DFT results

Crystal  Case  Theory  Shortest bond length from Y to the ligand's phenolic O [Å]  Longest bond length from Y to the ligand's phenolic O [Å]  Shortest Y–O(water) distance [angstrom]  max. yttrium–water bond length r(Y–Ow) [angstrom]
[Y(C₆H₄O₂)₂(H₂O)₄]⁻(aq)  square antiprismatic, singlet, ligand bound by 4 phenolic O; ligand, in any protonation state: catecholate  B3LYP-D4/C-PCM with no outer waters  2.262  2.331  2.469  2.565